Simulation summary

| Formula | Symmetry | System | Functional | Boron-11 quadrupole coupling constant (QCC) [MHz] | η$_{Q}$ | Voronoi spin population of the atom [electrons] | net p-electron spin within the atom's projector augmented-wave sphere [electrons] |
|---|---|---|---|---|---|---|---|
| h-BN | #194 | N$_{B}$–v$_{B}$ pair, at the measured lattice, charge +1, spin 1, about C2v symmetry, nucleus: B with 3 N at 1.42 to 1.44 Å, 2.5 Å from the atom with the most spin, mean of 2 alike | HSE06 | 3.59 | 0.22 | 0.021 | 0.008 |